{"compound": "β-Si₃N₄(0001) surface with 6.0 NH₂/nm² and 6.0 NH/nm²", "system": "reaction N-H* + Si(OMe)4 → N-Si(OMe)3* + MeOH (first ligand exchange), 1.50 nm² surface cell", "method": "HSE06-D3(BJ)//r²SCAN+rVV10 with a CCSD(T) cluster correction", "remark": "not checked against measurements", "initial-state adsorption energy ΔE_ads (negative if energetically favourable) [eV]": -0.70, "net energy change from isolated reactants to isolated products [eV]": -0.16, "energy change on going from infinitely separated reactants to surface-bound products, before any desorb [eV]": -0.31, "ΔE_des (gaseous product) [eV]": 0.15}
{"compound": "reaction HI* → H* + I* on Ir(111) precovered with 2.5 Me-amd per nm²", "system": "1.61 nm² cell, Me-amd: N,N'-dimethylacetamidinate", "method": "r²SCAN+rVV10//rev-vdW-DF2", "remark": "the same calculation in rev-vdW-DF2 missed its lab check on clean surfaces' barriers; any barrier to entering the layer is left out; the saddle is mainly another motion than the bond's breaking", "energy of the activated complex relative to the reactant in the gas phase [eV]": -0.44}
{"compound": "non-crystalline In-Ga oxide of metal composition In:Ga = 3:1", "system": "In atom (bonded to 4 O and 1 H; to 4 O without the defect; 2.08 Å from the defect) at interstitial H (charge -1; as H on metal; nearest metals In at 2.0 Å, In at 2.1 Å, In at 2.1 Å, In at 2.4 Å and In at 4.0 Å)", "method": "DFT (r2SCAN)", "remark": "such values missed their lab check, which had only other elements; a learned potential made the glass; usually not the lowest form at this charge", "¹¹⁵In quadrupolar coupling constant C_Q [MHz]": 172, "electric field gradient asymmetry parameter": 0.33}
{"compound": "the reaction Mo(NH3)I3* → Mo(NH2)I3* + H* on Mo/N-terminated β-Mo2N(001)", "method": "optB88-vdW//rev-vdW-DF2", "remark": "the same calculation in rev-vdW-DF2 missed its lab check; close to its periodic image, so may depend on the cell's size; only an estimate, as no saddle converged", "activation energy from the adsorbed reactant [eV]": 0.69}
{"compound": "interstitial W in OSG (SiCOH) (a quarter of bridging linkages CH₂)", "system": "charge state +2, averaged over the lowest-energy site in each cell", "method": "DFT (r2SCAN)", "remark": "this method missed its lab check; the glass is a bond-switching model", "nearest-neighbour distance from W [Å]": 1.83}
{"compound": "alpha-alumina", "system": "Zn substituting for Al neighboring Zr substituting for Al, q = 0", "method": "DFT (r2SCAN)", "average Bader charge of 3 O atoms 1.6 Å from the defect center [e]": -1.53, "average Bader charge of 3 O atoms 2.7 Å from the defect center [e]": -1.58, "net Bader charge of one aluminum atom located 2.8 Å from the centre of the defect [e]": 2.52, "average Bader charge of 2 Al atoms 2.9 Å from the defect center [e]": 2.52, "average Bader charge of 3 O atoms 3.0 Å from the defect center [e]": -1.58, "average Bader charge of 2 Al atoms 3.0 Å from the defect center [e]": 2.52}
{"compound": "BH₃ on B-precovered Ru(0001) (23.6 B/nm²)", "system": "1.02 nm² surface supercell", "method": "RPBE//rev-vdW-DF2", "remark": "the same calculation in rev-vdW-DF2 missed its lab check on clean surfaces; the surface itself rearranges; the layer rearranges into a lower form than its reference; the search may have missed a lower arrangement of the layer", "adsorption energy (negative values indicate binding) [eV]": -1.47, "shift in adsorption energy vs. the clean surface (positive if weaker) [eV]": 0.90}
{"compound": "ordered In₀.₂₅Al₀.₇₅As", "space_group": "P4̄3m", "system": "Ir substituting for In, chemically ordered alloy", "method": "DD-RSH-CAM", "remark": "spin-orbit coupling matters here, and is left out; less sure for a partly filled d or f shell", "(1+/0) donor level above the valence band [eV]": 0.80, "(1+/0) donor level below the conduction band [eV]": 1.46, "(0/1-) acceptor level above the valence band [eV]": 1.13, "(0/1-) acceptor level below the conduction band [eV]": 1.13}
{"compound": "rhombohedral BaTiO3", "space_group": "R3m", "system": "vanadium (V, which isn't a vacancy) on Ti's site", "method": "DD-RSH-CAM", "remark": "this method missed its lab check on levels", "emission bandwidth at 300 K for hole capture by a center of charge -1 [eV]": 0.81}
{"compound": "TiRu", "space_group": "Pm3̄m", "system": "vacancy-mediated Ca diffusion, substitutional on the Ti site, paired with a Ti vacancy, chemical potentials limited by the elemental phases or spontaneous vacancy formation, competing compounds neglected", "method": "PBEsol on r²SCAN geometries", "remark": "the same calculation in r2SCAN missed its lab check; may not be converged with the cell's size; an upper bound; diffusion in real samples may be far faster", "activation energy of diffusion with equilibrium vacancies, Ru-rich [eV]": 4.86, "activation energy of diffusion with equilibrium vacancies, Ti-rich [eV]": 6.37}
{"compound": "H-decorated V_O near the interface of Al-doped HfO₂/SiO₂ on Si(001)", "system": "0.5 Å into the amorphous SiO2 from interface 2, the first interface of SiO2 with HfO2", "method": "HISS", "remark": "one site in one model; one charge is only metastable; the passivant doesn't stay bonded at the defect; the same calculation in HSE06 missed its lab check", "ε(0/-1) − E_VBM, Si [eV]": -0.38}
{"compound": "F-terminated m-ZrO₂(1̄11) (18.0 F nm⁻²)", "system": "ligand transfer F* + AlCl(CH3)2 → CH3* + AlFCl(CH3), which hands CH3 to a top Zr atom (originally bonded to 5 F and 3 O; already with 2 CH3 in place of as many F), surface unit cell of 1.33 nm²", "method": "transition-state theory on rev-vdW-DF2//r²SCAN+rVV10", "remark": "r2SCAN+rVV10 missed its lab check on barriers; a higher saddle may lie on the way; a surface atom is also pulled from its site; the barrier may be largely the molecule's release from another site; the products lie above the transition state; the starting surface has a lower form; the surface is metastable, as it has a lower form", "log10 of the reaction rate per free site (s⁻¹) from the gas at 1 Torr and 150 °C": -4.4, "log10 of the reaction rate per free site (s⁻¹) from the gas at 1 Torr and 250 °C": -3.7, "log10 of the reaction rate per free site (s⁻¹) from the gas at 1 Torr and 350 °C": -3.2, "log10 of the kinetic constant in s⁻¹ for the adsorbed molecule passing over the barrier at 150 °C": -4.0, "log10 of the kinetic constant in s⁻¹ for the adsorbed molecule passing over the barrier at 250 °C": -0.9, "log10 of the kinetic constant in s⁻¹ for the adsorbed molecule passing over the barrier at 350 °C": 1.2}